First-principles data

Calculations on an In atom (with a share of the trapped electrons; neighbours O at 2.08, 2.16, 2.24 and 2.35 Å; nearest metal Ga at 2.70 Å; 2.13 Å from the defect) at an O vacancy holding one H (charge -1; as H on metal; the missing O was bonded to 3 Ga; nearest metals Ga at 1.4 Å, In at 2.1 Å, Zn at 2.4 Å, Ga at 3.3 Å and Ga at 3.4 Å) in amorphous In-Ga-Zn-O (In:Ga:Zn = 1:3:2) with HSE06 on r²SCAN geometries (remark: such values missed their lab check, which had only other elements; a learned potential made the glass; metals trap two of the electrons, and in HSE06 such forms are almost never as stable as charge +1) yield a ¹¹⁵In NMR quadrupolar coupling parameter C_Q of -277 MHz and an EFG asymmetry parameter η of 0.32. With HSE06 on r²SCAN geometries, we obtain for an In atom (bonded to 7 O; 2.96 Å from the defect) at interstitial H (charge -1; as a hydroxyl; nearest metals Zn at 2.3 Å, In at 2.6 Å, In at 2.7 Å, In at 3.0 Å and In at 3.0 Å) in amorphous In-Ga-Zn-O (In:Ga:Zn = 2:1:1) (remark: such values missed their lab check, which had only other elements; a learned potential made the glass; it may ionize in a larger cell; metals trap two of the electrons, and in HSE06 such forms are almost never as stable as charge +1; the sign means little, as η is near 1) a ¹¹⁵In NMR quadrupolar coupling parameter C_Q of -177 MHz. Calculations on an In atom (bonded to 6 O at 2.04 to 2.64 Å) in amorphous InGaZnO4 (defect-free, quenched sample 6) with r2SCAN (remark: such values missed their lab check, which had only other elements; a learned potential made the glass) yield a ¹¹⁵In NMR quadrupolar coupling parameter C_Q of 157 MHz and an EFG asymmetry parameter η of 0.33. With r²SCAN with semicore states, we obtain for an In atom (bonded to 6 O at 2.11 to 2.31 Å) (the 3rd highest in coupling of 3 such) in glassy In2O3 (defect-free, melt-quenched sample 3) (remark: such values missed their lab check, which had only other elements; a learned potential made the glass) a ¹¹⁵In NMR quadrupolar coupling parameter C_Q of -129 MHz. Calculations on an In atom (bonded to 6 O at 2.08 to 2.47 Å) in amorphous In-Ga-Zn oxide (In:Ga:Zn = 5:1:3) (defect-free, quenched sample 1) with r2SCAN (remark: such values missed their lab check, which had only other elements; a learned potential made the glass) yield a ¹¹⁵In NMR quadrupolar coupling parameter C_Q of 226 MHz and an EFG asymmetry parameter η of 0.83. With r2SCAN, we obtain for an In atom (bonded to 5 O; 3.28 Å from the defect) at interstitial H (charge -1; as a hydroxyl; nearest metals Ga at 2.4 Å, In at 2.7 Å, In at 2.8 Å, In at 2.8 Å and In at 3.2 Å) in amorphous In-Ga-O with In:Ga = 2:1 (remark: such values missed their lab check, which had only other elements; a learned potential made the glass; it may ionize in a larger cell; metals trap two of the electrons, and in HSE06 such forms are almost never as stable as charge +1) a ¹¹⁵In NMR quadrupolar coupling parameter C_Q of 258 MHz and an EFG asymmetry parameter η of 0.87. With r2SCAN, we obtain for an In atom (bonded to 5 O; to 6 O without the defect; 2.37 Å from the defect) at an O vacancy (charge +2; the missing O was bonded to 2 In, 1 Ga and 1 Zn; nearest metals Zn at 2.0 Å, Ga at 2.4 Å, In at 2.4 Å, In at 2.4 Å and Zn at 3.2 Å) in amorphous In-Ga-Zn-O (In:Ga:Zn = 2:1:2) (remark: such values missed their lab check, which had only other elements; a learned potential made the glass; includes a lasting rearrangement of the glass) a ¹¹⁵In NMR quadrupolar coupling parameter C_Q of -269 MHz and an EFG asymmetry parameter η of 0.88. Calculations on an In atom (bonded to 6 O at 2.10 to 2.51 Å) in amorphous In-Ga-O with In:Ga = 3:1 (defect-free, melt-quenched sample 4) with r2SCAN (remark: such values missed their lab check, which had only other elements; a learned potential made the glass; the sign means little, as η is near 1) yield a ¹¹⁵In NMR quadrupolar coupling parameter C_Q of -162 MHz and an EFG asymmetry parameter η of 0.94. Calculations on an In atom (bonded to 5 O; 2.65 Å from the defect) at interstitial H (charge +1; as a hydroxyl; nearest metals In at 2.6 Å, In at 2.7 Å, In at 2.7 Å, Zn at 2.9 Å and Ga at 3.0 Å) in amorphous In-Ga-Zn-O (In:Ga:Zn = 3:1:2) with LAK on r²SCAN geometries (remark: such values missed their lab check, which had only other elements; a learned potential made the glass; the structure isn't a minimum in HSE06) yield a ¹¹⁵In NMR quadrupolar coupling parameter C_Q of 184 MHz. With HSE06 on r²SCAN geometries, we obtain for an In atom (bonded to 5 O and 1 H; to 5 O without the defect; 2.14 Å from the defect) at interstitial H (charge -1; as H on metal; nearest metals Zn at 1.6 Å, In at 2.1 Å, In at 2.9 Å, In at 3.0 Å and In at 3.1 Å) in amorphous In-Ga-Zn-O (In:Ga:Zn = 4:2:3) (remark: such values missed their lab check, which had only other elements; a learned potential made the glass; usually not the lowest form at this charge) a ¹¹⁵In NMR quadrupolar coupling parameter C_Q of -163 MHz. Calculations on an In atom (bonded to 5 O; to 6 O without the defect; 2.31 Å from the defect) at an O vacancy holding one H (charge -1; as H on metal; the missing O was bonded to 3 In and 1 Zn; nearest metals In at 1.7 Å, In at 2.3 Å, In at 2.5 Å, In at 2.5 Å and Zn at 3.5 Å) in amorphous In-Zn-O with In:Zn = 1:1 with LAK on r²SCAN geometries (remark: such values missed their lab check, which had only other elements; a learned potential made the glass; it may ionize in a larger cell; metals trap two of the electrons, and in HSE06 such forms are almost never as stable as charge +1) yield a ¹¹⁵In NMR quadrupolar coupling parameter C_Q of 254 MHz. Calculations on an In atom (bonded to 5 O and 1 H; to 5 O without the defect; 2.12 Å from the defect) at an O vacancy holding one H (charge +1; as H on metal; the missing O was bonded to 2 In and 2 Zn; nearest metals Zn at 2.0 Å, Zn at 2.1 Å, In at 2.1 Å, In at 2.4 Å and Zn at 3.4 Å) in amorphous In-Zn-O with In:Zn = 1:2 with LAK on r²SCAN geometries (remark: such values missed their lab check, which had only other elements; a learned potential made the glass; the sign means little, as η is near 1) yield a ¹¹⁵In NMR quadrupolar coupling parameter C_Q of -192 MHz. Calculations on an In atom (bonded to 5 O at 2.03 to 2.29 Å) in amorphous In-Ga-O with In:Ga = 1:2 (defect-free, melt-quenched sample 1) with r2SCAN (remark: such values missed their lab check, which had only other elements; a learned potential made the glass) yield a ¹¹⁵In NMR quadrupolar coupling parameter C_Q of 356 MHz and an EFG asymmetry parameter η of 0.40. Calculations on an In atom (bonded to 5 O; 2.81 Å from the defect) at interstitial H (charge +1; as a hydroxyl; nearest metals In at 2.4 Å, In at 2.7 Å, In at 2.8 Å, In at 2.9 Å and In at 3.3 Å) in amorphous In-Zn-O with In:Zn = 2:1 with LAK on r²SCAN geometries (remark: such values missed their lab check, which had only other elements; a learned potential made the glass) yield a ¹¹⁵In NMR quadrupolar coupling parameter C_Q of 154 MHz. With r2SCAN, we obtain for an In atom (bonded to 5 O at 2.06 to 2.30 Å) in amorphous In-Zn-O with In:Zn = 1:5 (defect-free, melt-quenched sample 1) (remark: such values missed their lab check, which had only other elements; a learned potential made the glass) a ¹¹⁵In NMR quadrupolar coupling parameter C_Q of -221 MHz and an EFG asymmetry parameter η of 0.71. With HSE06 on r²SCAN geometries, we obtain for an In atom (bonded to 6 O; 2.42 Å from the defect) at interstitial H (charge +1; as a hydroxyl; nearest metals In at 2.4 Å, In at 2.5 Å, In at 2.6 Å, Ga at 3.1 Å and In at 3.1 Å) in amorphous In-Ga-Zn-O (In:Ga:Zn = 3:1:1) (remark: such values missed their lab check, which had only other elements; a learned potential made the glass; the sign means little, as η is near 1) a ¹¹⁵In NMR quadrupolar coupling parameter C_Q of 134 MHz. Calculations on an In atom (bonded to 6 O at 2.01 to 2.56 Å) in amorphous In-Ga-Zn-O (In:Ga:Zn = 10:1:1) (defect-free, melt-quenched sample 4) with r2SCAN (remark: such values missed their lab check, which had only other elements; a learned potential made the glass) yield a ¹¹⁵In NMR quadrupolar coupling parameter C_Q of 323 MHz and an EFG asymmetry parameter η of 0.89. With LAK on r²SCAN geometries, we obtain for an In atom (bonded to 5 O; to 6 O without the defect; 3.79 Å from the defect) at an O vacancy (charge 0; the missing O was bonded to 3 In and 1 Ga; nearest metals In at 1.3 Å, Ga at 2.0 Å, In at 2.4 Å, In at 2.5 Å and Zn at 3.1 Å) in amorphous In-Ga-Zn-O (In:Ga:Zn = 1:2:1) (remark: such values missed their lab check, which had only other elements; a learned potential made the glass) a ¹¹⁵In NMR quadrupolar coupling parameter C_Q of -232 MHz. With HSE06 on r²SCAN geometries, we obtain for an In atom (bonded to 6 O; to 5 O without the defect; 3.14 Å from the defect) at an O vacancy (charge +2; the missing O was bonded to 2 Ga and 1 Zn; nearest metals Zn at 2.6 Å, Ga at 3.0 Å, Zn at 3.1 Å, Ga at 3.1 Å and In at 3.1 Å) in amorphous In-Ga-Zn-O (In:Ga:Zn = 1:1:4) (remark: such values missed their lab check, which had only other elements; a learned potential made the glass; includes a lasting rearrangement of the glass) a ¹¹⁵In NMR quadrupolar coupling parameter C_Q of 274 MHz. With LAK on r²SCAN geometries, we obtain for an In atom (bonded to 5 O; 2.57 Å from the defect) at an O vacancy holding two H (charge +2; as one H on metal and a hydroxyl; the missing O was bonded to 3 In; nearest metals In at 2.0 Å, In at 2.3 Å, In at 2.6 Å, In at 2.9 Å and In at 3.3 Å) in amorphous In-Ga-Zn-O (In:Ga:Zn = 5:1:6) (remark: such values missed their lab check, which had only other elements; a learned potential made the glass) a ¹¹⁵In NMR quadrupolar coupling parameter C_Q of -197 MHz. With r2SCAN, we obtain for an In atom (bonded to 6 O; 3.52 Å from the defect) at an O vacancy holding one H (charge -1; as H on metal; the missing O was bonded to 2 In and 2 Zn; nearest metals Zn at 1.6 Å, In at 1.9 Å, Zn at 2.3 Å, In at 2.8 Å and Zn at 3.5 Å) in amorphous In-Ga-Zn oxide (In:Ga:Zn = 1:1:2) (remark: such values missed their lab check, which had only other elements; a learned potential made the glass; metals trap two of the electrons, and in HSE06 such forms are almost never as stable as charge +1; the sign means little, as η is near 1) a ¹¹⁵In NMR quadrupolar coupling parameter C_Q of 172 MHz and an EFG asymmetry parameter η of 0.99. With r2SCAN, we obtain for an In atom (bonded to 6 O; 2.87 Å from the defect) at interstitial H (charge +1; as a hydroxyl; nearest metals In at 2.7 Å, In at 2.8 Å, In at 2.9 Å, In at 3.0 Å and In at 3.1 Å) in amorphous In-Ga-Zn-O (In:Ga:Zn = 4:1:1) (remark: such values missed their lab check, which had only other elements; a learned potential made the glass; includes a lasting rearrangement of the glass) a ¹¹⁵In NMR quadrupolar coupling parameter C_Q of 227 MHz and an EFG asymmetry parameter η of 0.32.